DFT results

Au4Ni (I4/mmm) by EAM (force field) (remark: without LO-TO splitting) → highest Γ-point phonon frequency 193 cm^-1